With RPBE//r²SCAN+rVV10, we obtain for the etch step (*O)2SiF(OH) + HF(g) + H2O(g) → (*O)2SiF2 + H2O(g) + H2O(g) (HF replacing OH, with H2O as the proton's relay) on amorphous SiO2 surface bearing 4.1 OH per square nanometre (one Si at the site coordinated before the step to F at 1.59 Å and O at 1.59, 1.61 and 1.63 Å, 1.45 nm² simulation cell) (remark: r2SCAN+rVV10 missed its lab check on barriers; one patch of a glass that a learned potential made; one site of one small amorphous model; the products lie above the transition state; the reference surface relaxed to a lower form; the saddle covers only part of the step; the surface is metastable, as it has a lower form) a forward activation barrier starting from the adsorbed reactant of 0.76 eV, an energy of the TS referenced to the separated reactants of 0.24 eV and a max_(i<j) (Ej − Ei) along the reaction path, including desorption of 0.76 eV. With PBEsol ΔSCF on r²SCAN+rVV10 geometries, we obtain for a C atom (bonded to O and 2 C) of intact adsorbed acetylacetone (enol) on bare (100) face of TiN (0.86 nm⁻² coverage) (remark: not checked against measurements) a core-level C 1s binding-energy shift (relative to C bonded to O and 2 C in gaseous Hacac, 1.25, 1.43 and 1.50 Å from its heavy neighbours, after adding the adsorbate-free surface's work function) of -3.94 eV. Calculations on the prereaction complex for gas-phase formation of CuHClI from CuCl and HI by oxidative addition (OA) (spin-zero state) with PBE0-D3(BJ)//ωB97X-D3(BJ) (remark: not checked against measurements) yield an enthalpy at 298 K with respect to the infinitely separated reactants of -97.0 kJ mol⁻¹. With PBE0-D3(BJ)//ωB97X-D3(BJ), we obtain for the gas-phase ion-pair formation e⁻ + SiH(NEt2)2 → Si(NEt2)2⁺ + H⁻ + e⁻ (remark: not checked against measurements) a thermochemical threshold at 0 K of 8.32 eV. Calculations on the band of the rock of CH3 bonded to N (mixed with the skeletal bend at N bonded to two C and two Ru; Hf-N stretch of N bonded to two C and Hf; the 4th highest in wavenumber of 4 such; 2 modes per cell) at the reacting site after the step Hf(NMe2)4 → Hf(NMe2)3* + NMe2* on bare (0001)-oriented Ru (A_cell = 1.0 nm²) with r²SCAN+rVV10 (remark: the product may have lower forms) yield a band composition (share of the assigned motion) of 29 %. With B3LYP-D4/C-PCM with no outer waters, we obtain for [WO2(H3SiO4)2(H2O)2] in water (distorted octahedral, singlet, ligand bound by 2 O, protonated at O ×6; ligand, in any protonation state: silicate) a largest harmonic wavenumber of 3809 cm-1. With rev-vdW-DF2, we obtain for *AlH3F → *AlH3 + *F on RuAl(100) (Al-terminated) (remark: this method puts whole depositions too far uphill) a reaction energy for separately adsorbed reactants and products of 0.55 eV. Calculations on the nitrogen–vacancy complex (NC–VC) in 4H-silicon carbide (lowest-energy configuration for each charge state) with DD-r²SCAN (remark: not checked against measurements) yield a lowest eigenvalue of the elastic dipole tensor in charge state 0 (positive for lattice expansion) of -24.5 eV, an intermediate eigenvalue of the elastic dipole tensor in charge state 0 (positive for lattice expansion) of -3.1 eV and a maximum eigenvalue of the elastic dipole tensor Pij for q = 0 (positive = expansive) of 15.9 eV. With optB88-vdW//rev-vdW-DF2, we obtain for the (201) face of platinum silicide (PtSi) [Pnma, #62] (outer planes as cut: Si/Pt/PtSi/PtSi at depths of 0.0/0.3/0.6/1.7 Å, axes: 5.7 × 3.6 × 6.0 Å) (remark: not checked against measurements) a surface energy γ of 1.65 J/m^2. With r²SCAN+rVV10, we obtain for PhEt adsorbed on hydroxylated α-Al2O3(0001), with 15.3 bridging OH per nm² (coverage 0.73 per nm², intact) a shortest non-bonded adsorbate C to surface H distance of 2.38 Å. With harmonic transition-state theory on rev-vdW-DF2, we obtain for SiHCH3* dissociation to SiCH3* + H* at the (0001) surface of cobalt (remark: this method missed its lab check on barriers) a decadic logarithm of the forward rate coefficient in s⁻¹ at 200 °C of 12.8, a decadic logarithm of the forward rate coefficient in s⁻¹ at 300 °C of 12.8, a decadic logarithm of the forward rate coefficient in s⁻¹ at 400 °C of 12.8 and a log10 of the site-normalized backward rate constant in s⁻¹ at unit coverages, 300 °C of 11.2. With r²SCAN+rVV10//rev-vdW-DF2, we obtain for the reaction Ta(N(CH3)2)(NH3)* → Ta(HN(CH3)2)(NH2)* on N-terminated ε-TaN(10-11) (remark: this method puts whole depositions too far uphill) a reaction energy for separately adsorbed reactants and products of -0.25 eV. With PBEsol + defect scattering theory, we obtain for a carbon interstitial (C_i) in HfAl [Cmcm, #63] (remark: not checked against measurements) an average residual resistivity per at.% over crystal directions, dilute limit of 14.0 μΩ cm per at.%. With ωB97M-V//PBE0-D3(BJ), we obtain for the gas-phase reaction RhCp(CO)(CNMe) → RhCp(CO) + CNMe (CNMe: methyl isocyanide) (remark: not checked against measurements; a ground state's spin is unsure) a bond dissociation enthalpy at 298 K of 213.8 kJ mol⁻¹, a reaction Gibbs energy, ΔrG, at T = 298 K and p = 1 bar of 172 kJ mol⁻¹, a reaction Gibbs energy, ΔrG, at T = 500 K and p = 1 bar of 141 kJ mol⁻¹ and a reaction Gibbs energy, ΔrG, at T = 700 K and p = 1 bar of 110 kJ mol⁻¹. With ωB97X-D3(BJ), we obtain for gaseous HfCpMe3⁺ (doublet, cation of: (cyclopentadienyl)trimethylhafnium) a zero-point energy of 5.060 eV. With ωB97M-V//ωB97X-D3(BJ), we obtain for the gas-phase dissociation Ir(MeCp)(C2H4)⁻ → Ir(MeCp)⁻ + C2H4 (remark: not checked against measurements) a dissociation energy (T = 0 K) of 2.72 eV. Calculations on Ru/Si-terminated CsCl-type RuSi(110) with one Ru atom replaced by As at a depth of 4.2 Å with BEEF-vdW on rescaled rev-vdW-DF2 geometries (remark: the same calculation in rev-vdW-DF2 missed its lab check on pure metals) yield an E_form(As_Ru) with respect to AsH3(g) − 3/2 H2(g) and solid Ru of 3.70 eV. With ωB97X-D3(BJ), we obtain for gaseous Cu(CNMe)⁺ (singlet, cation of: (methyl isocyanide)copper) a central atom–ligand distance d(Cu–C) of 1.898 Å. With DFT (PBEsol), we obtain for ZrO2 in the tetragonal P42/nmc phase with 6.25% gallium and 6.25% niobium substitution on the cation sublattice (σ = 0, single SQS configuration, Zr28Ga2Nb2O64) (remark: the same calculation in r2SCAN+rVV10 missed its lab check) an energy relative to the polar orthorhombic Pca2_1 phase of 2.8 meV per formula unit. Calculations on an O vacancy decorated with SH near the interface of amorphous Al2O3 on amorphous InGaZnO4 (in the amorphous InGaZnO4, 0.2 Å away from interface 1) with hybrid DFT (HSE06) (remark: one site in one model; the passivant doesn't stay bonded at the defect) yield a net spin polarization N↑ − N↓ in charge state +3 of 0.00 μ_B. With DFT (r2SCAN), we obtain for an O atom (bonded to 2 In and 2 Zn; 3.29 Å from the defect) at an O vacancy holding one H (charge -1; as H on metal; the missing O was bonded to 1 In and 3 Zn; nearest metals Ga at 1.5 Å, In at 1.8 Å, Zn at 2.5 Å, Zn at 2.6 Å and Zn at 3.3 Å) in amorphous oxide with a metal composition of In:Ga:Zn = 1:1:4 (remark: not checked against measurements; a learned potential made the glass; metals trap two of the electrons, and in HSE06 such forms are almost never as stable as charge +1; without the cell's charged background, about 0.2 eV higher per unit of positive charge; with the core hole its sign may differ) an initial-state contribution to the O 1s binding energy shift from the average over O atoms in the defect-free film of -0.12 eV and an O 1s binding energy shift in the initial-state approximation, relative to the same atom without the defect of -0.15 eV. Calculations on the Co_5 cluster on a 1T-HfS2 monolayer (most favorable lying-down configuration) with r²SCAN+rVV10 (remark: the flat form isn't level) yield a minimum intra-cluster Co-Co bond length of 2.31 Å, a closest contact with a surface S atom of 2.15 Å, a Σq_Bader over the cluster atoms of 1.08 e, a net Hirshfeld spin moment of the cluster of 5.9 μ_B and an adhesion energy of the cluster to the support, without cluster relaxation energy (positive = attractive) of 9.52 eV. Calculations on substitutional N on the Si site 2.3 Å below the Mo/Si-terminated (110) surface of tetragonal MoSi2 (N displaced from the lattice site after relaxation) with RPBE on rescaled rev-vdW-DF2 geometries (remark: the same calculation in rev-vdW-DF2 missed its lab check on pure metals) yield an E_form(N_Si) with respect to NH3(g) − 3/2 H2(g) and solid Si of 3.99 eV and a segregation energy E_seg with respect to the same type of site at a depth of 4.5 Å (negative if this site is favoured) of -0.37 eV. Calculations on gallium substituting for magnesium (GaMg) in rock-salt magnesium oxide (charge -1, atom: O with 5 Mg at 1.95 to 2.11 Å and 1 Ga at 2.32 Å, 2.3 Å from the defect) with PBEsol ΔSCF on r²SCAN geometries (remark: such values missed their lab check) yield an EB(O 1s) − EB(O 1s, perfect crystal) of -1.16 eV. Calculations on the band of the antisymmetric deformation of CH3 bonded to C (mixed with the antisymmetric deformation of CH3 bonded to N; scissor of CH2 bonded to C and N; 10 modes per cell) at the reacting site after the step Hf(NEtMe)4 → Hf(NEtMe)3* + NEtMe* on bare β-Si3N4(0001) (1.5 nm² cell) with rev-vdW-DF2 (remark: such values missed their lab check in r2SCAN+rVV10; the product may have lower forms) yield an ω_harm (intensity-weighted mean) of 1424 cm-1. With scalar-relativistic LDA, we obtain for a single gas-phase pair of neutral Al and Tl atoms (b = 0 trajectory on the lowest electronic state found, as a function of relative translational energy) (remark: not checked against measurements; lacks spin-orbit coupling, which matters here) a minimum approach distance at an energy of 1 eV of 1.931 Å, a minimum approach distance at an energy of 3 eV of 1.811 Å, a minimum approach distance at an energy of 10 eV of 1.591 Å, a minimum approach distance at an energy of 30 eV of 1.338 Å and a minimum approach distance at an energy of 100 eV of 1.058 Å. With r²SCAN+rVV10, we obtain for a surface Ni atom (bonded to 5 Si, and to Al of the adsorbate; 0.1 Å below the adsorbate-free surface's top heavy atom) beside reacted AlMe2Cl (split into CH3AlCl (on Ni and Si) and CH3 (on Si)) on bare NiSi(010), in the setting Pnma, whose b is the shortest axis (coverage 0.89 per nm²) (remark: the thin slab distorts; the surface is metastable, as it has a lower form; other products may be lower) a length of the shortest nickel–silicon bond of 2.27 Å, a maximum Ni–Si bond length of 2.53 Å and a r(Ni_surf–Al_ads) of 2.39 Å. Calculations on a C atom (bonded to 3 H and As; one of 3 alike) of gaseous trimethylarsine (AsMe3) (one molecule in free space) with PBEsol ΔSCF on r²SCAN+rVV10 geometries (remark: its lab check passed, but lacked some of these elements) yield a C 1s BE (vs. E_vac, one-point calibration to experiment) of 290.13 eV and a C 1s binding energy shift relative to C bonded to 4 H in gas-phase CH4 of -0.71 eV. Calculations on a Zn atom (neighbours O at 1.94, 1.96, 1.99 and 2.12 Å; nearest metal Zn at 3.07 Å; 2.71 Å from the defect) at interstitial H (charge +1; as a hydroxyl; nearest metals In at 2.6 Å, Zn at 2.7 Å, Zn at 2.7 Å, Zn at 2.7 Å and Ga at 3.3 Å) in amorphous InGaZnO4 with a low mass density of 5.24 g cm⁻³ with DFT (r2SCAN) (remark: not checked against measurements; a learned potential made the glass; without the cell's charged background, about 0.2 eV higher per unit of positive charge; with the core hole its sign may differ) yield an initial-state contribution to the Zn 1s binding energy shift from the average over Zn atoms in the defect-free film of 0.07 eV and a Zn 1s binding energy shift in the initial-state approximation, relative to the same atom without the defect of 0.45 eV. With DFT (PBEsol), we obtain for polar orthorhombic (Pca21) HfO2 with Ce on 6.25% of the cation sites ((001) film at -2% biaxial strain, one quasi-random Hf30Ce2O64 cell, single domain, axis 1 the long one and 3 along the polarization as counted from fluorite) (remark: not checked against measurements) a stiffness matrix element C44 of 91 GPa, a stiffness matrix element C55 of 97 GPa and a stiffness matrix element C66 of 143 GPa. With r²SCAN on HSE06 geometries, we obtain for nitrogen substituting for oxygen (NO) in quartz-type germania (charge +1, spin 1, about C1 symmetry, nucleus: O with 2 Ge at 1.73 to 1.76 Å, 2.65 Å from the atom with the most spin) (remark: a lower, rearranged state exists; in a test radical the isotropic part was over 25% off the all-electron value) a ¹⁷O hyperfine coupling (Axx + Ayy + Azz)/3 of -11.5 MHz and a ¹⁷O anisotropic HFCC A_aniso (A∥ = A_iso + 2A_aniso) of -3.89 MHz. Calculations on nickel substituting for hafnium (NiHf) in monoclinic hafnia [P21/c, #14] (charge -2, spin 1, about C1 symmetry, nucleus: O with 3 Hf at 2.10 to 2.18 Å and 1 Ni at 2.29 Å, 2.29 Å from the atom with the most spin) with hybrid DFT (HSE06) yield a p-orbital spin population in the atom's PAW sphere of 0.017 electrons.